CCSD(T)//ωB97X-D3(BJ) run on gaseous PdCp(NH2), name: amido(cyclopentadienyl)palladium (remark: not checked against measurements; lacks the spin-orbit correction) finished: VDE (rearranged anion) = 2.24 eV
ωB97M-V//ωB97X-D3(BJ) run on gaseous CoCp(C4H6), name: (butadiene)(cyclopentadienyl)cobalt (remark: not checked against measurements; a ground state's spin is unsure) finished: VDE (rearranged anion) = 0.90 eV
ωB97M-V//ωB97X-D3(BJ) run on gaseous BCl2(hmds), name: (bis(trimethylsilyl)amino)dichloroborane (remark: not checked against measurements; the ion is at best metastable) finished: anion vertical detachment energy = 1.40 eV
B2GP-PLYP-D3(BJ)//ωB97X-D3(BJ) run on gaseous CoCp(PMe3), name: (cyclopentadienyl)(trimethylphosphine)cobalt (remark: not checked against measurements; spin-contaminated; an electronic state is unsure; more diffuse functions might bind the anion more; the ion is at best metastable) finished: anion vertical detachment energy = -0.29 eV